First-principles data

Task: estimate the r2SCAN meta-GGA result for MnLiK2H6 (P-3m1, #164).
Answer: volume 13 Å³/atom

Q: What does r2SCAN meta-GGA give for Ga2Cu3Pt3 (Pmmm, #47)?
A: The volume is 14 Å³/atom.

Task: estimate the r2SCAN meta-GGA result for MnTiZr (Imma, #74).
Answer: volume 18 Å³/atom

Task: estimate the r2SCAN+rVV10 result for MgZrSe3 (P21/m).
Answer: volume 24 Å³/atom

Task: estimate the r2SCAN meta-GGA result for GaPtNiMg (I-4m2, #119).
Answer: volume 14 Å³/atom

Task: estimate the r2SCAN meta-GGA result for Be3Ni2Lu (P6/mmm, #191).
Answer: volume 12 Å³/atom

Task: estimate the r2SCAN meta-GGA result for In3Hg2NiY3 (P-62m, #189).
Answer: volume 23 Å³/atom

Task: estimate the r2SCAN meta-GGA result for Ga2MnSeS3 (P1, #1).
Answer: volume 23 Å³/atom

Task: estimate the r2SCAN meta-GGA result for TiAg2SiO5 (P4/nmm, #129).
Answer: volume 13 Å³/atom

Task: estimate the r2SCAN meta-GGA result for ZnZrSc2 (P4/mmm, #123).
Answer: volume 21 Å³/atom

Task: estimate the r2SCAN meta-GGA result for Ag5Sc4La (P4/mmm, #123).
Answer: volume 21 Å³/atom

Q: What does r2SCAN meta-GGA give for Al2InC (P6_3/mmc, #194)?
A: The volume is 15 Å³/atom.